First-principles data

formula; symmetry; case; functional; remark; ionization energy [eV]; experiment
Ga3Al2As5; I-4m2; (100) surface, 8.0 Å film; TM; -; 5.17; -
(0 1 0) orthorhombic Mg5SSe4 surface; Immm; 8.1-Å-thick slab; DFT (PBEsol); -; 5.24; -
Na2CrO4; I-42m; (100) surface, 13.8 Å film; WC; -; 6.43; -
tetragonal InAs (indium arsenide); P42/mnm; (0 0 1) facet, 8.6-Å-thick slab; mTASK; -; 5.20; InAs (F-43m): ionisation energy 5.3 eV (photoemission threshold)
(11-20) rhombohedral Bi2Sb2Te3 surface; R-3m; 8.7-Å-thick slab; DFT (LDA); -; 4.62; -
SnZnSeTe; -; neutral Sn-on-Zn antisite in a sheet, 36-atom cell; DFT (r2SCAN); doubtful; 5.58; -
(11-20) rhombohedral TlRbI2 surface; R3m; 7.4-Å-thick slab; DFT (PBEsol); -; 4.93; -
(1 0 0) monoclinic InCdCsP2 surface; C2/m; 6.8-Å-thick slab; DFT (PBEsol); -; 3.60; -
triclinic HgTeCl; P-1; two-dimensional (2D) nanosheet, 4-layer slab; HSE06+D3; -; 5.77; -
(0 1 0) orthorhombic VAgCs2S4 surface; Fddd; 10.5-Å-thick slab; DFT (LDA); -; 4.49; -
(11-20) rhombohedral Ge3Si6C surface; R3m; 3.7-Å-thick slab; DFT (r2SCAN); -; 5.28; -
(0 1 0) orthorhombic ZnBeS2 surface; Pmc21; 12.5-Å-thick slab; DFT (PBEsol); -; 6.01; -